Calculated properties

HSE06 gives the silver aluminum indium selenide Ag2AlInSe4 in C2 a calculated band gap of 1.62 eV.

r2SCAN predicts that the (110) facet of Co4NiAl5 intermetallic in P4/mmm (d_slab = 8.0 Å) has a calculated band gap of 0.00 eV.

HSE06 predicts that SrLaNiO4 in I4mm has a calculated band gap of 0.00 eV.

TASK gives the samarium platinum silicide SmPtSi in I41md a calculated band gap of 0.00 eV.

HSEsol gives the (100) facet of InGaSSe in Pmn21 (d_slab = 11.7 Å) a calculated band gap of 1.98 eV.

HSE06 gives the (110) facet of VPt4 intermetallic in I4/m (d_slab = 4.3 Å) a calculated band gap of 0.00 eV.

HSE06 predicts that the (100) surface of Ga6Sn in P4/nbm (8.6 Å film) has a calculated band gap of 0.00 eV.

HISS+SOC gives Cs3AlGa2Bi3H3 in R3 a calculated band gap of 0.26 eV.